First-principles data

At the r2SCAN ΔSCF on HSE06 geometries level, a Hf atom (bonded to 5 O at 1.92 to 2.18 Å; 3.6 Å from the defect's centre; 1.2 Å into the monoclinic HfO2 from the interface) at an O vacancy (charge +2; 3.4 Å into the monoclinic HfO2 from the interface) in a stack of m-HfO₂(001)/a-SiO₂ heterostructure (remark: atoms' shifts narrowly missed their lab check; one small model of the interface; atoms move off their sites; the defect has rebonded away from its first site; the frozen core made Hf's shifts 21% too large in test molecules) shows a core-level Hf 4f binding-energy shift (relative to the same atom without the defect) of 1.19 eV.